Simulation summary

DFT-r2SCAN gives an O atom (bonded to 1 In and 3 Zn; 3.18 Å from the defect) at an O vacancy holding two H (charge +2; as one H on metal and a hydroxyl; the missing O was bonded to 2 In and 2 Zn; nearest metals Zn at 1.9 Å, Zn at 2.0 Å, In at 2.3 Å, In at 2.7 Å and Ga at 3.5 Å) in low-density amorphous structure of InGaZnO4 at 5.24 grams per cubic centimetre (remark: not checked against measurements; a learned potential made the glass; without the cell's charged background, about 0.2 eV higher per unit of positive charge; with the core hole its sign may differ) an initial-state contribution to the O 1s binding energy shift from the average over O atoms in the defect-free film of 0.44 eV and an O 1s binding energy shift in the initial-state approximation, relative to the same atom without the defect of 0.48 eV.

optB88-vdW//rev-vdW-DF2 gives the bond scission of adsorbed SiHCl2 that gives SiCl2* and H* on iridium (111) (remark: the same calculation in rev-vdW-DF2 missed its lab check; the saddle is mainly another motion than the bond's breaking) an energy barrier for the surface reaction from the adsorbed initial state of 0.13 eV.